Simulation summary

When C5H4N2Se2 (P2_1/m) (under biaxial strain of -1% in the (010) plane) is calculated with vdW-DF3-opt2, the calculated band gap is 0.00 eV. When Cd4Mg3S2Se5 (R3m) (under biaxial strain of +2.4% in the (11-20) plane) is calculated with DFT (r2SCAN), the calculated band gap is 0.36 eV.